[r2SCAN+rVV10] hexagonal AuSn(10-10)/orthorhombic SrSnO3(010) junction (remark: this method failed a lab check: work of separation): W_sep = 1.15 J m⁻²
[r2SCAN+rVV10 with HSE06 band edges] β-TeO3(10-11)/rhombohedral Ga2O3(10-11), fit 3: valence band discontinuity ΔE_v (positive if higher in the film) = -0.659 eV, conduction band discontinuity ΔE_c (positive if higher in the film) = -2.15 eV
[r2SCAN+rVV10 with HSE06 band edges] tetragonal TaO2(100)/monoclinic ScAl3N4(010) [wurtzite (11-20)] stack (remark: this method failed a lab check: a barrier's change between two metals on one substrate): n-type Schottky barrier height = 1.66 eV, p-type Schottky barrier height = 3.38 eV
[r2SCAN+rVV10] hexagonal AlN(11-20)/tetragonal HfO2(100) junction: W_sep = 1.93 J m⁻², closest atomic contact across the interface = 1.80 Å, interfacial dipole energy = 1.11 eV